[a mean-field microkinetic model on rev-vdW-DF2 (worse than guessing on published processes)] thermal ALD of Ru on Ru(10-15) from Ru(acac)2(CO)2, then O2, then H2, doses: 10 Pa for 2 s then 100 Pa for 10 s then 100 Pa for 10 s, with 5 s purges, acac: acetylacetonate (remark: this model missed its lab check; every site acts as a step edge in the model; the precursor already loosens a ligand as it lands; the model has no sink for the precursor's carbon, so any that stays limits growth; no growth of Ru; that may be false, as this functional puts deposition too far uphill; not yet steady): net Ru GPC at 100 °C = 0.097 atoms/nm²